PBEsol predicts that B2CrV in Amm2 (at 10 GPa) has a DOS near E_F (about ±0.2 eV) of 0.526 states/eV per atom and a Fermi velocity averaged over the Fermi surface of 3.660 10⁵ m/s. WC predicts that Cu2Lu in Fd-3m (on the lattice of LuIr2) has a DOS near E_F (about ±0.2 eV) of 0.722 states/eV per atom. r2SCAN gives Ca2IrZn6 in P-3m1 (remark: doubtful) a DOS near E_F (about ±0.2 eV) of 0.315 states/eV per atom. PBEsol gives AlB2-type ZrB2 in P6/mmm (-2.4% uniaxial strain along [1-100]) a DOS near E_F (about ±0.2 eV) of 0.095 states/eV per atom, an energy relative to the unstrained structure of 10.50 meV per atom and a σ_uniaxial (tensile > 0) of -14.11 GPa. HSE06 predicts that Ga2NAs in R3m (at 3 GPa) has a DOS near E_F (about ±0.2 eV) of 0.089 states/eV per atom. WC gives D022 TaNi3 in I4/mmm (-3.6% biaxial strain in the (001) plane, other dimensions held) a DOS near E_F (about ±0.2 eV) of 0.343 states/eV per atom and a Fermi velocity averaged over the Fermi surface of 4.663 10⁵ m/s. PBEsol predicts that Zr3Ti3MgSe2 in P-62m has a DOS near E_F (about ±0.2 eV) of 0.517 states/eV per atom, a Hill-averaged shear modulus G_H of 57.20 GPa, a modulus of elasticity (Hill average) of 148.6 GPa, a stiffness matrix element C11 of 193.6 GPa, a stiffness matrix element C12 of 85.87 GPa and a stiffness matrix element C13 of 94.48 GPa. HSE06 gives C4Mo2SiZr in P3m1 (+1% biaxial strain in the (10-10) plane) a DOS near E_F (about ±0.2 eV) of 0.242 states/eV per atom, an energy relative to the unstrained structure of 2.325 meV per atom and a mean in-plane stress (negative in compression) of 2.937 GPa. MS0 predicts that AlIrMnPt in F-43m has a DOS near E_F (about ±0.2 eV) of 0.476 states/eV per atom, a Fermi velocity averaged over the Fermi surface of 4.400 10⁵ m/s, a near-E_F spin polarization of -21.22 % and a highest spin moment of any atom of 3.891 μ_B. r2SCAN predicts that ZnZr3 in P63/mmc (remark: doubtful: the average over energy may be far from the value at the Fermi level itself, and can even change the other way) has a DOS near E_F (about ±0.2 eV) of 1.172 states/eV per atom. LDA predicts that Ru4PtNi in Cmmm has a DOS near E_F (about ±0.2 eV) of 0.972 states/eV per atom. LDA gives BaCuIr2 in R3m (-1.2% biaxial strain in the (0001) plane) a DOS near E_F (about ±0.2 eV) of 1.040 states/eV per atom and a Fermi velocity averaged over the Fermi surface of 2.551 10⁵ m/s. optB88-vdW predicts that AgAlInZr in Pmmm has a DOS near E_F (about ±0.2 eV) of 0.378 states/eV per atom and a Fermi velocity averaged over the Fermi surface of 5.656 10⁵ m/s. LDA predicts that V4W in R-3m (at 12 GPa) has a DOS near E_F (about ±0.2 eV) of 1.241 states/eV per atom. r²SCAN+rVV10 gives CGaMo2 MAX phase in P63/mmc (-1% biaxial strain in the (0001) plane) a DOS near E_F (about ±0.2 eV) of 0.513 states/eV per atom, an energy relative to the unstrained structure of 1.740 meV per atom and a mean in-plane stress (negative in compression) of -2.366 GPa. AM05 gives V2Cu3Ir3 in P-6m2 (on the lattice of V2Ru3Ir3) a DOS near E_F (about ±0.2 eV) of 0.750 states/eV per atom. MS2 gives C15 Cr2Hf a DOS near E_F (about ±0.2 eV) of 0.578 states/eV per atom. PBEsol predicts that AlGePd5 in P4/mmm (on the lattice of Pd5SnGe) has a DOS near E_F (about ±0.2 eV) of 0.368 states/eV per atom. WC gives AgPd6Pt in Fm-3m (on the lattice of PtPd6Cu) a DOS near E_F (about ±0.2 eV) of 1.440 states/eV per atom. HSE06 predicts that AgIn in I41/amd has a DOS near E_F (about ±0.2 eV) of 0.338 states/eV per atom and a Fermi velocity averaged over the Fermi surface of 10.88 10⁵ m/s. r²SCAN+SOC predicts that Cu2HfZn in P4/mmm has a DOS near E_F (about ±0.2 eV) of 0.760 states/eV per atom. AM05+SOC gives BaTiMnAs2O in Pmmm a DOS near E_F (about ±0.2 eV) of 0.576 states/eV per atom, a highest spin moment of any atom of 3.253 μ_B and a largest magnitude of the atomic orbital moment μ_L of 0.029 μ_B. LDA (VWN) gives TiNb2Mo3 in Cmm2 (+3.6% biaxial strain in the (100) plane) a DOS near E_F (about ±0.2 eV) of 1.086 states/eV per atom. r2SCAN gives Co2Fe in C2/c (-1.2% uniaxial strain along [010]) a DOS near E_F (about ±0.2 eV) of 0.871 states/eV per atom, a near-E_F spin polarization of -72.45 % and a highest spin moment of any atom of 2.792 μ_B.